Simulation summary

- HfZrSi$_{2}$O$_{8}$ (Cm): r2SCAN average distance from the Si site to its 5 nearest neighbors 1.792 angstrom
- HfSiO$_{4}$ (P2$_{1}$/m): PBE average distance from the Si site to its 5 nearest neighbors 1.749 angstrom